DFT results

Compound  System  Method  Remark  Result
the reaction SiBr3Cl* → SiBr2Cl* + Br* on Si-terminated TiSi(210) (axes b < c < a)  -  rev-vdW-DF2  this method missed its lab check; the saddle is mainly another motion than the bond's breaking  activation barrier from the adsorbed reactant 0.20 eV; energy of the transition state relative to the gas-phase reactant -0.56 eV
CH2COH(ads) → CHCOH(ads) + H(ads) on the Rh(111) surface  -  r2SCAN+rVV10//rev-vdW-DF2  the same calculation in rev-vdW-DF2 missed its lab check; the slab's lower magnetic state isn't used  activation barrier from the adsorbed reactant 0.18 eV
CH3CHCH2(ads) → CH3CHCH(ads) + H(ads) on the Ru(10-11) surface  -  optB88-vdW//rev-vdW-DF2  the same calculation in rev-vdW-DF2 missed its lab check  activation barrier from the adsorbed reactant 0.39 eV; energy of the transition state relative to the gas-phase reactant -1.13 eV
Mo(PF)F2* → MoF2* + PF* on Mo(110)  -  rev-vdW-DF2  this method missed its lab check  activation barrier from the adsorbed reactant 0.39 eV
decomposition of adsorbed Ta(NH3)F to adsorbed Ta(NH2)F and adsorbed H on the nitrogen-terminated (10-11) face of ε-TaN  -  rev-vdW-DF2  this method missed its lab check  activation barrier from the adsorbed reactant 0.54 eV
the reaction CH2CHCHC* → CHCHCHC* + H* on Ir(111)  -  r2SCAN+rVV10//rev-vdW-DF2  the same calculation in rev-vdW-DF2 missed its lab check  activation barrier from the adsorbed reactant 0.43 eV
CF3C(O)CC(O)O(ads) → CF2C(O)CC(O)O(ads) + F(ads) on the Cu(111) surface  -  r2SCAN+rVV10//rev-vdW-DF2  the same calculation in rev-vdW-DF2 missed its lab check  activation barrier from the adsorbed reactant 0.81 eV
reaction AlH(CH3)2* → Al(CH3)2* + H* on Al-terminated θ-CuAl2(001) precovered with 6.8 CH3 per nm²  surface cell area 1.46 nm²  optB88-vdW//rev-vdW-DF2  the same calculation in rev-vdW-DF2 missed its lab check on clean surfaces' barriers; the surface itself rearranges; the layer rearranges into a higher form than its reference, and a lower one may exist; the barrier may be too high, as the path starts above the reactants' lowest state  activation barrier from the adsorbed reactant 0.64 eV; reverse activation barrier from the separately adsorbed products 0.33 eV
the reaction H2O* → OH* + H* on Si-terminated NbSi2(10-12)  -  RPBE//rev-vdW-DF2  a lower path, on which other bonds change too, may exist  activation barrier from the adsorbed reactant 0.82 eV; energy of the transition state relative to the gas-phase reactant 0.71 eV
the reaction CHOH* → CH* + OH* on Si-terminated NiSi2(111)  -  RPBE//rev-vdW-DF2  -  activation barrier from the adsorbed reactant 0.78 eV
splitting of an AlBr adsorbate into aluminum and bromine adatoms on the Al3Ta(110) face terminated by its aluminum layer  -  optB88-vdW//rev-vdW-DF2  the same calculation in rev-vdW-DF2 missed its lab check; the surface itself rearranges; the saddle is mainly another motion than the bond's breaking  activation barrier from the adsorbed reactant 0.14 eV
the reaction WF2* → WF* + F* on Si-terminated tetragonal WSi2(112)  -  rev-vdW-DF2  this method missed its lab check  activation barrier from the adsorbed reactant 0.04 eV
splitting of chemisorbed CH3C(C)CH3 into adsorbed CH3C(C)CH2 and a hydrogen adatom on Al-terminated Al3Ti(110)  -  r2SCAN+rVV10//rev-vdW-DF2  the same calculation in rev-vdW-DF2 missed its lab check  activation barrier from the adsorbed reactant 1.30 eV
splitting of chemisorbed COOH into adsorbed CO2 and a hydrogen adatom on Al-terminated RuAl(100)  -  rev-vdW-DF2  this method missed its lab check  activation barrier from the adsorbed reactant 1.26 eV
splitting of chemisorbed CH3CH2CH3 into adsorbed CH3CH2CH2 and a hydrogen adatom on Si-terminated CoSi2(111)  -  rev-vdW-DF2  this method missed its lab check  activation barrier from the adsorbed reactant 1.26 eV; energy of the transition state relative to the gas-phase reactant 0.97 eV
the reaction ScCl* → Sc* + Cl* on Al/Sc-terminated Al3Sc(111)  -  optB88-vdW//rev-vdW-DF2  the same calculation in rev-vdW-DF2 missed its lab check; the saddle has no imaginary mode on a rigid slab  activation barrier from the adsorbed reactant 1.01 eV
Al(C2H5)Cl(a) → AlCl(a) + C2H5(a), NiAl(110), Al/Ni termination  -  r2SCAN+rVV10//rev-vdW-DF2  the same calculation in rev-vdW-DF2 missed its lab check  activation barrier from the adsorbed reactant 0.66 eV
surface dissociation step CH3CH2CHC* + * → CH3CHCHC* + H* on Ni/Si-terminated NiSi(111)  -  RPBE//rev-vdW-DF2  -  activation barrier from the adsorbed reactant 1.23 eV
the reaction SiBr3CH3* → SiBr3* + CH3* on Si-terminated tetragonal MoSi2(112)  -  RPBE//rev-vdW-DF2  the reactant is unbound in this method, so this means little  activation barrier from the adsorbed reactant 1.67 eV
RuCl(CO)3* ⟶ RuCl(CO)2* + CO* dissociation on the mixed Ru/Si-terminated (110) facet of RuSi (CsCl type)  -  rev-vdW-DF2  this method missed its lab check; the saddle has no imaginary mode on a rigid slab  activation barrier from the adsorbed reactant 0.22 eV
the reaction CH3CCH* → CH3CC* + H* on Al/Co-terminated CoAl(110)  -  rev-vdW-DF2  this method missed its lab check  activation barrier from the adsorbed reactant 0.99 eV; energy of the transition state relative to the gas-phase reactant -1.93 eV
dissociation of Al(CH3CH(CH3)O)(CH3)* into Al(CH3)* and CH3CH(CH3)O* on Al-terminated γ-TiAl(110)  -  r2SCAN+rVV10//rev-vdW-DF2  the same calculation in rev-vdW-DF2 missed its lab check; the slab's lower magnetic state isn't used  activation barrier from the adsorbed reactant 0.64 eV
reaction CN* → C* + N* on Si-terminated IrSi(011) (axes b < a < c)  -  RPBE//rev-vdW-DF2  the barrier may be too low, as DFT didn't follow the whole path  activation barrier from the adsorbed reactant 3.07 eV
scission of CH2C* into CHC* and H* on the (100) face of the δ phase of Ni2Si terminated by Ni (axes b < a < c)  -  optB88-vdW//rev-vdW-DF2  the same calculation in rev-vdW-DF2 missed its lab check  activation barrier from the adsorbed reactant 1.17 eV
the reaction CH3CH2CH2C* → CH3CH2CHC* + H* on Co(0001)  -  RPBE//rev-vdW-DF2  -  activation barrier from the adsorbed reactant 0.72 eV
reaction Ti(CH3C(CH3)O)* → Ti* + CH3C(CH3)O* on Si-terminated C49-TiSi2(021) (axes a < c < b)  -  rev-vdW-DF2  this method missed its lab check; the saddle has no imaginary mode on a rigid slab  activation barrier from the adsorbed reactant 1.30 eV
splitting of chemisorbed SiBrCl3 into adsorbed SiCl3 and a bromine adatom on Si-terminated Mo5Si3(110)  -  RPBE//rev-vdW-DF2  DFT didn't follow the whole path; the reactant is unbound in this method, so this means little  activation barrier from the adsorbed reactant 0.77 eV
elementary step *AlCl → *Al + *Cl on W(110)  -  r2SCAN+rVV10//rev-vdW-DF2  the same calculation in rev-vdW-DF2 missed its lab check; DFT didn't follow the whole path  activation barrier from the adsorbed reactant 0.50 eV; energy of the transition state relative to the gas-phase reactant -2.89 eV